Relaxed structures from a DFT study of gaseous MgH(NiPr2); name: (diisopropylamido)hydridomagnesium

They can include metastable forms and fragments. An ion may have rearranged or come apart. Learned potentials proposed many of the starting structures.

The neutral form of MgH(NiPr2) (6 C, 15 H, 1 Mg and 1 N atoms, singlet), relaxed in ωB97X-D3(BJ):
23
pbc="F F F"
Mg 1.091 1.661 1.227
H 1.886 2.871 2.121
C -1.275 0.423 -1.788
C 0.15 0.352 -1.225
C 0.961 1.568 -1.677
N 0.199 0.304 0.225
C -0.453 -0.812 0.885
C 0.122 -2.179 0.49
C -0.325 -0.599 2.395
H -1.267 0.485 -2.889
H -1.797 1.31 -1.391
H -1.861 -0.466 -1.512
H 0.638 -0.541 -1.669
H 2.006 1.499 -1.322
H 0.999 1.668 -2.773
H 0.509 2.501 -1.287
H -1.539 -0.83 0.655
H -0.003 -2.371 -0.587
H 1.2 -2.218 0.718
H -0.382 -2.996 1.033
H -0.818 -1.391 2.978
H 0.742 -0.598 2.695
H -0.785 0.36 2.698

The cation of MgH(NiPr2) (6 C, 15 H, 1 Mg and 1 N atoms, charge +1, doublet), relaxed in ωB97X-D3(BJ):
23
pbc="F F F"
Mg -1.99 1.085 0.406
H -3.428 1.872 0.695
C -0.03 -2.119 0.94
C 0.417 -0.652 1.09
C 0.024 -0.062 2.443
N -0.222 0.12 0.043
C 0.414 0.201 -1.257
C 1.424 1.365 -1.219
C -0.664 0.403 -2.319
H 0.459 -2.722 1.719
H 0.25 -2.532 -0.04
H -1.12 -2.218 1.068
H 1.511 -0.605 0.95
H 0.34 0.99 2.535
H 0.492 -0.621 3.266
H -1.069 -0.134 2.609
H 0.968 -0.736 -1.441
H 2.191 1.213 -0.446
H 1.928 1.43 -2.195
H 0.917 2.325 -1.033
H -1.206 1.357 -2.162
H -0.219 0.47 -3.322
H -1.385 -0.429 -2.331

The anion of MgH(NiPr2) (6 C, 15 H, 1 Mg and 1 N atoms, charge -1, doublet), relaxed in ωB97X-D3(BJ):
23
pbc="F F F"
Mg 1.468 2.005 1.155
H 1.786 3.439 0.135
C 0.573 -0.175 -2.09
C -0.018 0.825 -1.075
C -1.545 0.937 -1.264
N 0.382 0.576 0.3
C -0.043 -0.702 0.842
C 1.151 -1.626 1.142
C -0.899 -0.522 2.106
H 0.31 0.096 -3.129
H 0.204 -1.2 -1.911
H 1.671 -0.192 -2.001
H 0.398 1.815 -1.339
H -1.946 1.716 -0.596
H -1.81 1.198 -2.305
H -2.055 -0.012 -1.02
H -0.679 -1.24 0.109
H 1.739 -1.798 0.227
H 1.815 -1.146 1.881
H 0.832 -2.605 1.547
H -1.226 -1.489 2.532
H -0.319 0.015 2.877
H -1.79 0.084 1.878
